When the MnP-type NiSi(010) / 7 atomic planes of N-terminated rock-salt TiN(111) / MnP-type NiSi(010) junction (listed from the bottom up, matched at 4:15:4 surface cells, strained by up to 3.7%, each crystal's close-packed rows turned from the last one's by 5° then 5°) is calculated with DFT-r2SCAN (remark: an idealized interface), the net Bader charge per unit area on the bottom NiSi layer is 9.4 e/nm², the TiN net Bader charge per unit interface area is -18.8 e/nm² and the net Bader charge per unit area of the upper NiSi is 9.4 e/nm².